Calculated properties

With RPBE on r2SCAN geometries, we obtain for one impact of a neutral 25 eV Xe atom on fluorinated monoclinic HfO2(-111), with 18.3 F per nm² (incident along the normal, aimed at a point 0.1 Å from the highest Hf atom, on a line that passes 0.54 Å from F 1.8 Å above the top and 0.10 Å from Hf at the top, slab at 0 K) (remark: not checked against measurements; one trajectory, not a mean) a residual energy change ΔE (relaxed slab and departed species at rest minus unperturbed slab and free projectile) of 1.50 eV.